Calculated properties

According to transition-state theory on r²SCAN+rVV10, the reaction W(CO)6 → WC6O6* (in which the surface's Si-N bond parts) on NH2/NH-terminated amorphous Si3N4 (4.3 NH2/nm², 4.3 NH/nm²) (cell footprint 1.16 nm², gas pressure set to 10 Pa) (remark: this method missed its lab check on sticking probabilities; its edge-sharing tetrahedra may be unusually reactive; one patch of a glass that a learned potential made; the product can fall back, so it assumes a further step that takes 1 s; the slab has a lower form) has a log₁₀ of the net reaction rate per surface site (s⁻¹) at 150 °C, side reactions ignored of -10.0, a log₁₀ of the net reaction rate per surface site (s⁻¹) at 250 °C, side reactions ignored of -8.4, a log₁₀ of the net reaction rate per surface site (s⁻¹) at 350 °C, side reactions ignored of -7.4 and a log₁₀ of the net reaction rate per surface site (s⁻¹) at 450 °C, side reactions ignored of -7.5.
According to rev-vdW-DF2//r²SCAN+rVV10, the reaction H* → H(g) (desorption of a radical) at a surface Al atom on otherwise unpassivated AlAs(110) surface (nothing adsorbed on one neighboring As, simulation cell of 1.36 nm²) (remark: not checked against measurements) has a desorption energy of 1.72 eV.
According to rev-vdW-DF2, the reaction hfac* + O* → CF3C(O)CC(CF3)O* + OH* on Cu(111) (hfac: hexafluoroacetylacetonate) (remark: this method missed its lab check) has a reaction barrier referenced to the separately adsorbed reactants of 0.71 eV.
According to HSE06 (partly with r²SCAN force constants) + T-matrix, an As-on-N substitution in cubic BN (q = +2) (remark: not checked against measurements; the defect's scattering is probably a little low; a weak resonance can come from the cell's size; rough, as its electronic state depends on the k-points; the force constants are rough) has a resonance frequency for phonon scattering of 6.3 THz.
According to r²SCAN+rVV10, the reaction [C6H5S]* + Ru(tmm)(CO)3 → [C6H5S]Ru(tmm)(CO)2* + CO (Ru(tmm)(CO)3 = tricarbonyl(trimethylenemethane)ruthenium) at a full inhibitor layer of benzenethiol (bound by PhSH → C6H5S* + ½ H2; 2.8 per nm²) on clean TiN(100) (slab cell with a surface area of 1.78 nm²) (remark: a spectator ligand has slipped on or left its metal; an unconfirmed saddle) has a Bader partial charge on the reacting S atom in the transition-state structure of -0.36 e, a Bader partial charge on the reacting Ru atom in the transition-state structure of 0.94 e and a Bader partial charge on the reacting C atom in the transition-state structure of 0.99 e.
According to rev-vdW-DF2//r²SCAN+rVV10, the reaction Ge2H6(g) → GeH3* + GeH3* (dissociative adsorption; GeH3 goes to the Ge atom and GeH3 to the Si atom) at the two atoms of one dimer (bare Ge and bare Si) on hydrogen-passivated (2×1) reconstruction of the germanium (001) surface, outside the reaction site (lateral cell area of 2.56 nm²) (remark: r2SCAN+rVV10 missed its lab check on barriers; other bonds change too; the product isn't quite the equation's) has a barrier for the reverse reaction of 1.12 eV.
At the r²SCAN + Boltzmann transport with a constant relaxation time level, Ge2N2Sr3 [P2_1/m, No. 11] (crystal structure from r2SCAN, cell edges b, a, c in order of increasing length) (remark: this method missed its lab check on Hall coefficients for a constant mean free path; so anisotropic that a polycrystal's value can lie far from the mean; numerically unsure, as it hardly conducts in one direction) shows an ordinary RH at 295 K (low-field limit, directional average, negative if electron-like) of 3.24 ×10⁻¹⁰ m³/C.
At the PBEsol ΔSCF on r²SCAN+rVV10 geometries level, an S atom (bonded to 3 O and C) of intact adsorbed MeSO3H on (-111)-oriented monoclinic HfO2 after surface hydroxylation (2.3 × 10¹⁴ terminal and 2.3 × 10¹⁴ bridging OH groups/cm²) (adsorption density 0.76 nm⁻²) (remark: not checked against measurements; at best metastable, as a reacted form is lower) shows a S 2p3/2 CLS (ref.: S bonded to 3 O and C in MeSO3H gas) of 0.14 eV.